Calculated properties

| Formula | Space group | System | Theory | Lowest ω_opt(Γ) (< 0 if imaginary) [cm-1] |
|---|---|---|---|---|
| Ta4Cu5 | I4/mmm | - | PET-OMat-S (machine-learned potential) | 76.27 |
| murdochite-type Mg6MnO8 | - | - | BEEF-vdW | 192.3 |
| Co2BiAsS2 | P2_1 | - | PET-OMat-S (machine-learned potential) | 90.18 |
| Fe5Co4Pt | P4/mmm | - | MACE-MPA-0 (machine-learned potential) | 66.40 |
| C7H7NO3S | P-1 | at 4 GPa | PET-MAD-S 1.6+D3(BJ) (machine-learned potential) | 76.89 |
| Mo3Fe | Pm-3n | - | BEEF-vdW | 138.2 |
| BaBi2S6 | P-31m | - | MACE-MPA-0 (machine-learned potential) | -54.79 |
| Pd3Se4 | Fd-3m | - | HSE06 | 85.68 |
| Pb3GeSe4 | I4/mmm | - | MACE-MPA-0 (machine-learned potential) | -126.5 |
| ZnCu2O3 | Cmmm | - | MACE-MPA-0 (machine-learned potential) | -248.8 |
| Au2ZnSnS4 | P-42c | - | MACE-MPA-0 (machine-learned potential) | -31.24 |
| Bi2ScS4I | C2/m | - | PET-MAD-S 1.6 (machine-learned potential) | 39.12 |
| CoTeBr | P3m1 | - | LDA | 116.9 |
| Nb2WRe5 | Imm2 | - | MACE-MPA-0 (machine-learned potential) | 34.47 |
| Ti2Nb2C3 | C2/m | - | PET-MAD-S 1.6 (machine-learned potential) | 199.1 |
| Ti5Ta | P-62m | - | EAM (force field) | 92.12 |